DFT results

TiN/o-Hf0.5Zr0.5O2/TiN stack in short circuit ((001)-oriented Pca2_1 film, Ti-terminated (111) electrodes), 8 cation planes thick, ordered alloy, rock-salt TiN strained to fit the film, single domain, polarization counted from cubic fluorite, with Ge in place of all the outermost cations at its top interface by LDA on r²SCAN+rVV10 geometries (remark: not checked against measurements; an interface reacted) -> difference between the polarities in the two interfaces' mean electron barrier (polarized up minus down) -0.05 eV, energy difference between the polarities (polarized up minus down) -0.76 J/m²